A (010)-oriented surface of ordered Ta0.25Nb0.75Ru [Cmmm] (t_film = 11.9 Å) was studied in PET-MAD-S 1.6 (machine-learned potential), where its surface formation energy equals 3.0 J/m2. Within r2SCAN, CdHg5Zn2S4Se4 [Amm2] is found to have a ΔE_mix vs. Pmm2 Cd3ZnS2Se2 and Pmm2 Hg3ZnS2Se2 of 0.684 meV/atom. wurtzite SiGe [P63mc] was studied in LDA, where its cell volume per atom equals 21 Å3/atom. Substitutional aluminum on the magnesium site (AlMg) (site 3 of 3) in CdMg5Te6 [C2] (sublattice concentration 1/15) was studied in PBE (remark: doubtful: it includes the strain energy of another functional's geometry), where its substitutional energy equals 1.3 eV. Within r2SCAN, substitutional calcium on the sodium site (CaNa) in NaCrSe2 [R-3m] (sublattice concentration 1/7) is found to have an a-axis lattice constant of 3.794 Å, a unit-cell parameter c of 20.06 Å, an average distance from the dopant site to its 6 nearest neighbors of 2.932 Å and a relative change in volume per atom of 0.927 %. A (11-20)-oriented surface of ordered CdSe0.5Te0.5 [R3m] (t_film = 6.8 Å) was studied in PBE, where its E_vac − E_VBM equals 5.5 eV. Within PBE, a (11-20)-oriented surface of KCaCO3F [P-6m2] (t_film = 5.2 Å) is found to have an E_vac − E_VBM of 5.6 eV. Substitutional strontium on the yttrium site (SrY) in YCoGa5 [P4/mmm] (sublattice concentration 1/4) was studied in r2SCAN, where its density of states within about 0.4 eV of the Fermi energy equals 0.317 states/eV per atom. A neutral vacancy on the selenium sublattice (VSe) (site 3 of 4) in ordered W0.75Mo0.25Se2 [P-6m2] (36-atom supercell, referenced to the pure elements) was studied in MACE-MPA-0 (machine-learned potential) (remark: doubtful: it includes the strain energy of another functional's geometry), where its formation enthalpy equals 2.4 eV. BaPbTiSnO6 [Pm] was studied in PBEsol (remark: doubtful), where its harmonic average of the effective mass of holes over crystal directions equals 1.551 mₑ. A (010)-oriented surface of FeNiB2 [Pmc21] (t_film = 11.7 Å) was studied in PBEsol, where its average nearest-neighbor distance ⟨dNN⟩ equals 1.924 Å, its z_max − z_min of the slab's atomic positions equals 10.56 Å and its minimum atomic pair distance r_min equals 1.691 Å. Within PBEsol, RbFe2As2 [I4/mmm] is found to have a density of states within about 0.2 eV of the Fermi energy of 0.829 states/eV per atom, a spin polarization around the Fermi energy of -64.79 % and a highest spin moment of any atom of 0.831 μB. A (010)-oriented surface of Zn2Al3 [Immm] (t_film = 14.2 Å) was studied in PBE+D3, where its work function equals 3.8 eV. Within PBE, a (110) surface slab of cadmium monosulfide (CdS) (thickness ~15 Å, Se replacing the outermost S atoms) is found to have a computed direct band gap of 1.230 eV. LaLuY2O6 [P3m1] was studied in WC (remark: doubtful), where its CBM effective mass equals 1.66 mₑ. Within rev-vdW-DF2, ordered W0.5Mo0.5O3 [P21/m] is found to have a bulk elastic modulus of 60 GPa.